- clean Cu(111), reaction [C4H9S]* + Si2Cl6 → Cl* + [C4H9S]Si(SiCl3)Cl2 at a full inhibitor layer of butanethiol (bound by BuSH → C4H9S* + ½ H2; 6.1 per nm²), less one molecule per cell,, in-plane cell area 1.48 nm²: r2SCAN+rVV10 net Bader charge of the reacting Cu atom at the TS 0.10 e, net Bader charge of the reacting S atom at the TS -0.47 e, net Bader charge of the reacting Si atom at the TS 1.97 e, net Bader charge of the reacting Cl atom at the TS -0.72 e
- YAG garnet, interstitial Ta (Ta_i): r²SCAN (remark: this charge state isn't settled) Q_Bader(Ta), q = +1 0.90 e
- amorphous SiO2 with 4.1×10¹⁴ OH/cm², reaction O-[C3H9Si]* + Ru(acac)2(CO)2 → O-Ru(acac)(CO)2* + [C3H9Si]acac (Ru(acac)2(CO)2 = bis(acetylacetonato)dicarbonylruthenium) at a full inhibitor layer of (dimethylamino)trimethylsilane (bound by SiMe3(NMe2) + H* → SiC3H9* + C2H7N; 2.8 per nm²), less one molecule per cell,, in-plane cell area 1.45 nm²: r2SCAN+rVV10 (remark: one patch of a glass that a learned potential made; the slab has a lower form) net Bader charge of the reacting Si atom at the TS 2.92 e, net Bader charge of the reacting Ru atom at the TS 1.43 e
- bare NiSi(010), in the setting Pnma, whose b is the shortest axis, surface Ni atom (bonded to 4 Si, and to C of the adsorbate; 0.3 Å above the adsorbate-free surface's top heavy atom) beside intact adsorbed CO, coverage 0.89 per nm²: r2SCAN ΔSCF on r2SCAN+rVV10 geometries (remark: its lab check passed, but had no case like this; the thin slab distorts; the surface is metastable, as it has a lower form; its calibration, in a metal, may not carry over) Ni 2p3/2 XPS peak position on a Fermi-referenced binding-energy scale calibrated with one measured line 853.69 eV
- a parallel bilayer of H-MoTe2 in AbA BcB stacking, under a vertical pressure of 8 GPa, sites lettered from the bottom, anions in capitals: rev-vdW-DF2 with spin-orbit coupling (remark: not checked against measurements) Ev(Γ) vs. top-surface vacuum level -4.424 eV, layer 1 contribution to the VBM (layers counted from the bottom) 47 %, layer 2 contribution to the VBM (layers counted from the bottom) 53 %, CBM energy at the K point referenced to the top-surface vacuum level -4.188 eV, layer 1 character of the conduction-band minimum (bottom layer = 1) 99 %, layer 2 character of the conduction-band minimum (bottom layer = 1) 1 %
- gaseous W(OH), name: hydroxotungsten: ωB97M-V//ωB97X-D3(BJ) weight of W-centered 6s orbitals in the relaxed anion's excess-electron orbital 81 %, weight of W-centered 5d orbitals in the relaxed anion's excess-electron orbital 6 %, excess-electron orbital weight outside the occupied free-atom shells (relaxed anion) 12 %, r.m.s. radius of the attached electron's orbital in the geometry-optimised anion 2.4 Å
- GaN(0001), with OH on three in four of the top Ga atoms and H2O on the rest, band of the O-H stretch of OH bonded to Ga (3 modes per cell), 1.0 nm² cell: rev-vdW-DF2 (remark: not checked against measurements; the slab has an unscreened polarization field) infrared intensity I⊥ (per cell, field perpendicular to the surface plane) 19 km/mol
- clean (111) surface of bixbyite In2O3, reaction InCl3(THF)2* + 3 H* (on O) → In vacancy holding 3 H + InCl3(THF)2(g) at a top In atom (originally bonded to 5 O), 1.78 nm² slab cell: rev-vdW-DF2//r2SCAN+rVV10 (remark: not checked against measurements; a state may be metastable) energy required for desorption of the etch product 2.08 eV